DFT results

| Compound | Symmetry | System | Method | Remark | Result | measured |
|---|---|---|---|---|---|---|
| (110) CuScZr4 surface | #123 | 8.9-Å-thick slab | rMS-RPBEl | doubtful: it includes the strain energy of another functional's geometry | surface energy σ 1.48 J m-2 | - |
| CuMg2Sc | #99 | - | r2SCAN meta-GGA | - | density of states N(E) averaged over approximately EF ± 0.4 eV 0.542 states/eV per atom | - |
| chalcopyrite copper indium ditelluride | - | W replacing In (W(In)), 10% W-doped | HSE06 hybrid DFT | - | calculated maximum bandgap in the neighbourhood of the Fermi energy 0.694 eV; calculated highest occupied to lowest unoccupied eigenvalue gap 0.694 eV; net magnetic moment of the simulation cell (spin only) 1 μ_B; largest atomic spin magnetic moment 0.747 μ_B | undoped CuInTe2 (I-42d): band gap = 0.96 eV |
| SrHfV2O8 | P-1 | neutral O vacancy (site 2 of 3), 36-atom cell, from the pure elements | DFT (PBEsol) | - | energy of formation 5.11 eV | - |
| (010) Ba2GeO2S2 surface | #11 | 12.2-Å-thick slab | HSE06 hybrid DFT | - | calculated band gap 4.35 eV | - |
| ordered PtS0.5Se1.5 | - | neutral vacant Se site (Va(Se)) (site 2 of 6) in a sheet, 36-site supercell, all Δμ = 0 relative to the elemental phases | WC | doubtful: it includes the strain energy of another functional's geometry | energy of formation 1.84 eV | - |
| BaCuAlSi2 | I-4m2 | - | r2SCAN meta-GGA | - | cell volume per atom 19.9 Å^3/atom | - |
| (11-20) AuCMn2 surface | #166 | 7.2-Å-thick slab | HSE06 hybrid DFT | doubtful: it includes the strain energy of another functional's geometry | surface energy σ 1.59 J m-2 | - |